HSE06-D3(BJ)//r2SCAN+rVV10 gives the etch step (*O)3SiF + HF(g) + H2O(g) → (*O)2SiF2 + *OH + H2O(g) (HF breaking the Si-O back bond, with H2O as the proton's relay) on α-quartz SiO2(10-10) with 7.6 vicinal silanols per nm² (surface unit cell of 1.31 nm²) (remark: r2SCAN+rVV10 missed its lab check on barriers; a higher saddle may lie on the way; a lower path may exist; the reference surface relaxed to a lower form) an E(TS) − E(adsorbed state) of 1.90 eV, a transition-state energy vs. reactants at infinite separation of 0.54 eV and a reverse activation barrier relative to the adsorbed products of 0.79 eV.
HSE06-D3(BJ)//r2SCAN+rVV10 gives the reaction H* + H* → H2(g) (recombinative desorption) at facing atoms of two dimer rows (Si-H and Si-H) on Si(001)-(2×1)-H surface (surface cell area 2.36 nm²) (remark: r2SCAN+rVV10 missed its lab check on barriers) a ΔE‡ of 2.63 eV and an Ea,rev (from adsorbed products) of 0.34 eV.